{"compound": "orthorhombic Ag₃TaTe₂Se₂", "space_group": "Cmm2, orthorhombic", "system": "holes in the valence band", "method": "HSE06 + spin-orbit coupling", "600 K Seebeck coefficient when doped to 1e+18 carriers per cubic centimeter [μV/K]": 511, "600 K Seebeck coefficient when doped to 1e+19 carriers per cubic centimeter [μV/K]": 317, "600 K Seebeck coefficient when doped to 1e+20 carriers per cubic centimeter [μV/K]": 154, "600 K Seebeck coefficient when doped to 1e+21 carriers per cubic centimeter [μV/K]": 81}
{"compound": "ZnAl2Se4", "space_group": "I-4", "method": "DFT-r2SCAN", "remark": "signs depend on the cell's orientation", "piezoelectric coefficient e14 [C/m2]": 0.09, "piezoelectric coefficient e15 [C/m2]": 0.00, "piezoelectric coefficient e31 [C/m2]": 0.00, "piezoelectric coefficient e36 [C/m2]": 0.10}
{"compound": "Li2Si2O5", "space_group": "Ccc2", "method": "DFT-r2SCAN", "rms atomic displacement of lithium per Cartesian direction at 0 K [angstrom]": 0.080, "rms atomic displacement of silicon per Cartesian direction at 0 K [angstrom]": 0.041, "rms atomic displacement of oxygen per Cartesian direction at 0 K [angstrom]": 0.058}
{"compound": "cubic calcium chromium titanium oxide (Ca₃Cr₂Ti₃O₁₂)", "space_group": "Ia-3d, cubic", "system": "T = 300 K", "method": "r²SCAN+U", "third-order anharmonic force in classically sampled thermal configurations as a percent of the harmonic force": 15, "four-phonon share of heat-carrying phonon scattering in per cent": 4, "coherence contribution to lattice thermal conductivity in percent": 21}